Within HSE06 on r2SCAN geometries, a Ga atom (neighbours O at 1.79, 1.83 and 1.85 Å; nearest metal Ga at 2.90 Å; 1.86 Å from the defect) at an O vacancy (charge +1; the missing O was bonded to 2 Ga and 1 Zn; nearest metals Ga at 1.7 Å, Ga at 1.9 Å, Zn at 2.3 Å, Ga at 3.6 Å and In at 3.8 Å) in amorphous InGaZnO4 with a low mass density of 4.75 g cm⁻³ (remark: a learned potential made the glass; this form is never the stable one in HSE06) is found to have a local s spin magnetization inside the PAW sphere of 0.035 electrons, a p-projected spin density integrated over the atomic PAW sphere of 0.058 electrons and a d contribution to the atomic spin moment inside the PAW sphere of 0.015 electrons.